formula & symmetry & case & method & result \\
\hline
rhombohedral BaSrPdGa & R3m, #160 & - & PET-MAD-S 1.6 (machine-learned potential) & lowest ω_opt(Γ) (< 0 if imaginary) 57.38 cm-1 \\
Li4CaP2 & R-3m & - & PET-OMat-S+D3(BJ) (machine-learned potential) & lowest ω_opt(Γ) (< 0 if imaginary) 159.5 cm-1; directionally averaged lattice thermal conductivity κL at 300 K 4.527 W/mK; κph(300 K) perpendicular to the c axis 4.738 W/mK; c-axis component of the lattice thermal conductivity tensor at 300 K 4.105 W/mK; lattice thermal conductivity (κxx + κyy + κzz)/3 at 300 K with one isotope per element 4.579 W/mK \\
orthorhombic B₃PAsSb & Imm2, #44 & - & GGA-PBEsol & lowest ω_opt(Γ) (< 0 if imaginary) 137.4 cm-1; directionally averaged lattice thermal conductivity κL at 300 K 185.1 W/mK; lattice thermal conductivity (κxx + κyy + κzz)/3 at 300 K with one isotope per element 223.9 W/mK \\
orthorhombic Al₃GaP₂As₂ & Amm2, #38 & - & GGA-PBEsol & lowest ω_opt(Γ) (< 0 if imaginary) 72.26 cm-1; mean high-frequency relative permittivity 9.612; polarization-averaged long-wavelength refractive index 3.100 \\
orthorhombic HfTaSi & Ima2, #46 & - & GGA-PBEsol & lowest ω_opt(Γ) (< 0 if imaginary) 109.8 cm-1 \\
BeMgZn2S4 & P-42m & - & r²SCAN & lowest ω_opt(Γ) (< 0 if imaginary) 94.94 cm-1; mean high-frequency relative permittivity 4.879; polarization-averaged long-wavelength refractive index 2.209; Δn (ne − no) 0.000 \\
rhombohedral Ge₄Sn & R3m, #160 & - & GGA-PBEsol & lowest ω_opt(Γ) (< 0 if imaginary) 35.64 cm-1 \\
monoclinic In₃GaSe₃S & Cm, #8 & at 2 GPa & r²SCAN+D3(BJ) & lowest ω_opt(Γ) (< 0 if imaginary) 45.23 cm-1 \\